Computed values

We ran PET-OMat-S (machine-learned potential) on tetragonal NiTaO₄ (I4̄m2) (remark: doubtful: it relaxed to a cell whose proportions differ from the given one's by over 8%) and found that its modulus of rigidity (Hill average) is 56.96 GPa, its VRH-averaged elastic modulus E is 150.8 GPa, its second-order elastic constant C11 is 325.3 GPa, its second-order elastic constant C12 is 84.25 GPa, its second-order elastic constant C13 is 93.35 GPa and its second-order elastic constant C33 is 159.0 GPa.

We ran rVV10 on trigonal ScGeTe₃ (P3̄1m) and found that its modulus of rigidity (Hill average) is 15.85 GPa, its VRH-averaged elastic modulus E is 39.99 GPa, its second-order elastic constant C11 is 70.79 GPa, its second-order elastic constant C12 is 18.96 GPa and its second-order elastic constant C13 is 14.13 GPa.

When orthorhombic MnAu₅ (Cmmm) is calculated with PET-OMat-S (machine-learned potential), the modulus of rigidity (Hill average) is 21.38 GPa, the VRH-averaged elastic modulus E is 60.77 GPa, the Poisson's ratio (Voigt–Reuss–Hill average) is 0.421, the longitudinal sound speed in the polycrystalline material is 3.088 km/s, the transverse sound velocity vt of the polycrystalline aggregate is 1.140 km/s and the ΘD (elastic) is 148.4 K.

When tetragonal BeCu₂I₄ (I4̄2m) is calculated with MACE-MPA-0 (machine-learned potential), the modulus of rigidity (Hill average) is 11.82 GPa, the VRH-averaged elastic modulus E is 30.10 GPa, the second-order elastic constant C11 is 30.39 GPa, the second-order elastic constant C12 is 14.09 GPa, the second-order elastic constant C13 is 18.96 GPa and the second-order elastic constant C33 is 36.97 GPa.

We ran SevenNet-l3i5 (machine-learned potential) on orthorhombic NiPtCuAl (Pmmm) and found that its modulus of rigidity (Hill average) is 59.71 GPa, its VRH-averaged elastic modulus E is 161.1 GPa, its Poisson's ratio (Voigt–Reuss–Hill average) is 0.349, its longitudinal sound speed in the polycrystalline material is 4.839 km/s, its transverse sound velocity vt of the polycrystalline aggregate is 2.332 km/s and its ΘD (elastic) is 331.8 K.

We ran PET-MAD-S 1.6 (machine-learned potential) on monoclinic Cs₂KLa₃Se₆ (C2/m) and found that its modulus of rigidity (Hill average) is 23.74 GPa, its VRH-averaged elastic modulus E is 58.00 GPa, its max. Γ phonon freq. (computed cell) is 167.6 cm⁻¹, its Poisson's ratio (Voigt–Reuss–Hill average) is 0.221, its longitudinal sound speed in the polycrystalline material is 3.751 km/s and its transverse sound velocity vt of the polycrystalline aggregate is 2.244 km/s.

We ran MACE-MPA-0 (machine-learned potential) on rhombohedral SrMgPdZn (R3m) and found that its modulus of rigidity (Hill average) is 15.42 GPa, its VRH-averaged elastic modulus E is 39.80 GPa, its second-order elastic constant C11 is 71.41 GPa, its second-order elastic constant C12 is 38.94 GPa, its second-order elastic constant C13 is 11.79 GPa and its second-order elastic constant C33 is 40.44 GPa.

We ran PET-MAD-S 1.6 (machine-learned potential) on tetragonal PtAuAgZn (P4mm) and found that its modulus of rigidity (Hill average) is 37.72 GPa, its VRH-averaged elastic modulus E is 102.8 GPa, its second-order elastic constant C11 is 183.3 GPa, its second-order elastic constant C12 is 88.09 GPa, its second-order elastic constant C13 is 108.5 GPa and its second-order elastic constant C33 is 145.9 GPa.

We ran PET-OMat-S (machine-learned potential) on rhombohedral Nb₂Mo₃ (R3̄m) and found that its modulus of rigidity (Hill average) is 77.28 GPa, its VRH-averaged elastic modulus E is 207.6 GPa, its second-order elastic constant C11 is 320.5 GPa, its second-order elastic constant C12 is 164.4 GPa, its second-order elastic constant C13 is 181.9 GPa and its second-order elastic constant C33 is 289.2 GPa.

When monoclinic KAgBiCl₆ (C2) is calculated with PET-MAD-S 1.6 (machine-learned potential), the modulus of rigidity (Hill average) is 4.64 GPa, the VRH-averaged elastic modulus E is 12.57 GPa, the Poisson's ratio (Voigt–Reuss–Hill average) is 0.353, the longitudinal sound speed in the polycrystalline material is 2.467 km/s, the transverse sound velocity vt of the polycrystalline aggregate is 1.175 km/s and the ΘD (elastic) is 125.0 K.

When tetragonal Pt₂AuCu (P4/mmm) is calculated with EAM (force field), the modulus of rigidity (Hill average) is 45.23 GPa, the VRH-averaged elastic modulus E is 126.5 GPa, the second-order elastic constant C11 is 289.1 GPa, the second-order elastic constant C12 is 167.8 GPa, the second-order elastic constant C13 is 192.9 GPa and the second-order elastic constant C33 is 208.8 GPa.

When orthorhombic MgY₃N (Pmmm) is calculated with PET-OMat-S (machine-learned potential), the modulus of rigidity (Hill average) is 33.13 GPa, the VRH-averaged elastic modulus E is 83.09 GPa, the Poisson's ratio (Voigt–Reuss–Hill average) is 0.254, the longitudinal sound speed in the polycrystalline material is 4.848 km/s, the transverse sound velocity vt of the polycrystalline aggregate is 2.785 km/s and the ΘD (elastic) is 320.5 K.

We ran PBEsol on SrS2 (I4/mcm) and found that its modulus of rigidity (Hill average) is 30.96 GPa, its VRH-averaged elastic modulus E is 78.06 GPa, its second-order elastic constant C11 is 87.31 GPa, its second-order elastic constant C12 is 54.79 GPa and its second-order elastic constant C13 is 28.00 GPa.

When hexagonal V₄InSiC₂ (P6̄m2) is calculated with MACE-MPA-0 (machine-learned potential), the modulus of rigidity (Hill average) is 85.21 GPa, the VRH-averaged elastic modulus E is 218.3 GPa, the second-order elastic constant C11 is 297.8 GPa, the second-order elastic constant C12 is 113.8 GPa, the second-order elastic constant C13 is 106.3 GPa and the second-order elastic constant C33 is 250.9 GPa.

When orthorhombic MgZn₃Te₂SSe (Amm2) is calculated with SevenNet-l3i5 (machine-learned potential), the modulus of rigidity (Hill average) is 19.14 GPa, the VRH-averaged elastic modulus E is 50.93 GPa, the max. Γ phonon freq. (computed cell) is 330.4 cm⁻¹, the mixing enthalpy with respect to Amm2 MgZn₃S₃Se and Amm2 MgZn₃Te₃Se is 1.761 meV/atom, the Poisson's ratio (Voigt–Reuss–Hill average) is 0.330 and the longitudinal sound speed in the polycrystalline material is 4.057 km/s.

When triclinic Cd₂Zn₄SeS₅ (P1) is calculated with Stillinger-Weber (force field), the modulus of rigidity (Hill average) is 32.73 GPa, the VRH-averaged elastic modulus E is 85.35 GPa, the max. Γ phonon freq. (computed cell) is 454.7 cm⁻¹, the mixing enthalpy with respect to Cc CdZn₂Se₃ and Cc CdZn₂S₃ is 6.629 meV/atom, the Poisson's ratio (Voigt–Reuss–Hill average) is 0.304 and the longitudinal sound speed in the polycrystalline material is 5.043 km/s.

When trigonal AgNi₂InSb (P3m1) is calculated with PET-OMat-S (machine-learned potential), the modulus of rigidity (Hill average) is 39.44 GPa, the VRH-averaged elastic modulus E is 104.8 GPa, the second-order elastic constant C11 is 159.6 GPa, the second-order elastic constant C12 is 93.29 GPa, the second-order elastic constant C13 is 65.27 GPa and the second-order elastic constant C33 is 153.2 GPa.

We ran r2SCAN on Sr2AgCuS4 (C2/m) and found that its modulus of rigidity (Hill average) is 18.26 GPa, its VRH-averaged elastic modulus E is 48.94 GPa, its Poisson's ratio (Voigt–Reuss–Hill average) is 0.340, its longitudinal sound speed in the polycrystalline material is 4.284 km/s and its transverse sound velocity vt of the polycrystalline aggregate is 2.110 km/s.

When MnGaSi (I4/mmm) is calculated with SevenNet-0 (machine-learned potential), the modulus of rigidity (Hill average) is 48.87 GPa, the VRH-averaged elastic modulus E is 133.4 GPa, the second-order elastic constant C11 is 216.4 GPa, the second-order elastic constant C12 is 123.8 GPa, the second-order elastic constant C13 is 145.7 GPa and the second-order elastic constant C33 is 227.0 GPa.

When monoclinic FeRu₃Pt₈ (C2/m) is calculated with SevenNet-l3i5 (machine-learned potential) (remark: not the ground state), the modulus of rigidity (Hill average) is 59.27 GPa, the VRH-averaged elastic modulus E is 164.9 GPa, the max. Γ phonon freq. (computed cell) is 214.5 cm⁻¹, the Poisson's ratio (Voigt–Reuss–Hill average) is 0.391, the longitudinal sound speed in the polycrystalline material is 4.320 km/s and the transverse sound velocity vt of the polycrystalline aggregate is 1.825 km/s.

When trigonal In₄PAs₃ (P3m1) is calculated with PET-OMat-S (machine-learned potential), the modulus of rigidity (Hill average) is 26.15 GPa, the VRH-averaged elastic modulus E is 66.70 GPa, the second-order elastic constant C11 is 86.17 GPa, the second-order elastic constant C12 is 35.90 GPa, the second-order elastic constant C13 is 25.01 GPa and the second-order elastic constant C33 is 101.9 GPa.

We ran PET-OMAD-S (machine-learned potential) on orthorhombic Y₂PtAu (Amm2) and found that its modulus of rigidity (Hill average) is 28.36 GPa, its VRH-averaged elastic modulus E is 77.43 GPa, its Poisson's ratio (Voigt–Reuss–Hill average) is 0.365, its longitudinal sound speed in the polycrystalline material is 3.540 km/s, its transverse sound velocity vt of the polycrystalline aggregate is 1.632 km/s and its ΘD (elastic) is 194.7 K.

We ran PET-OMAD-S (machine-learned potential) on chalcopyrite silver gallium ditelluride and found that its modulus of rigidity (Hill average) is 17.35 GPa, its VRH-averaged elastic modulus E is 46.23 GPa, its second-order elastic constant C11 is 61.86 GPa, its second-order elastic constant C12 is 39.34 GPa, its second-order elastic constant C13 is 38.42 GPa and its second-order elastic constant C33 is 57.93 GPa.

When MgZn3Sn4As8 (P1) is calculated with PET-OMat-S (machine-learned potential), the modulus of rigidity (Hill average) is 26.92 GPa, the VRH-averaged elastic modulus E is 68.15 GPa, the Poisson's ratio (Voigt–Reuss–Hill average) is 0.266, the longitudinal sound speed in the polycrystalline material is 4.114 km/s, the transverse sound velocity vt of the polycrystalline aggregate is 2.323 km/s and the ΘD (elastic) is 256.6 K.